DFT results

At the HSE06 with spin-orbit coupling where it matters, over all directions level, hexagonal SrIn<sub>2</sub>As<sub>2</sub> [P6<sub>3</sub>/mmc] shows a mean electron mass of 0.04 m_e.